Cl-doped γ-InSe (space group R3m), 3.12% Cl on the Se sublattice, 5.3×10²⁰ cm⁻³, bulk layered crystal, charge-neutral dopants in a periodic supercell, site adjacent to 3 In (upper half of its layer in z), lattice of the undoped host from r2SCAN+rVV10, spin-orbit omitted | r2SCAN on r2SCAN+rVV10 geometries (remark: not checked against measurements) | dopant scattering potential for electrons (rms matrix element times cell volume, between states 0.94 Å⁻¹ apart and 0.76 eV from the band edge): 84 eV Å³
heavily doped GaSb (F-43m) with 3.12% substitution of Sb by Te ([Te] = 5.5×10²⁰ cm⁻³), periodically arranged neutral impurities, cell dimensions from r2SCAN+rVV10 for the undoped crystal, no spin-orbit interaction | r2SCAN (remark: not checked against measurements) | dopant scattering potential for electrons (rms matrix element times cell volume, between states 0.89 Å⁻¹ apart and 0.14 eV from the band edge): 61 eV Å³
2H-MoS2 (P63/mmc) with O on 1% of the S sites (3.7×10²⁰ cm⁻³), bulk layered crystal, periodic array of neutral dopants, at the undoped r2SCAN+rVV10 lattice, no spin-orbit coupling | TASK on r2SCAN+rVV10 geometries (remark: not checked against measurements) | dopant scattering potential for electrons (rms matrix element times cell volume, between states 0.79 Å⁻¹ apart and 0.01 eV from the band edge): 5 eV Å³
bromine-doped P6₃mc ZnO with 1.39% substitution on the oxygen sublattice (5.9×10²⁰ dopant atoms/cm³), neutral dopants in a periodic supercell, undoped r2SCAN lattice parameters, without SOC | TASK on r2SCAN geometries (remark: not checked against measurements) | dopant scattering potential for electrons (rms matrix element times cell volume, between states 0.40 Å⁻¹ apart and 0.54 eV from the band edge): 83 eV Å³